At the r2SCAN ΔSCF on r2SCAN+rVV10 geometries level, a surface Co atom (bonded to 9 Co, and to I of the adsorbate; level with the adsorbate-free surface's top heavy atom; one of 3 alike) beside reacted HI (split into I (on Co) and H (on Co)) on bare Co(0001) surface (adsorption density 1.19 nm⁻²) (remark: its lab check passed, but had no case like this; its calibration, in a metal, may not carry over; other products may be lower; about the mean of a spin-split line) shows a Co 2p3/2 core-level binding energy (CLBE, Fermi-level reference, aligned to one measured peak) of 778.27 eV.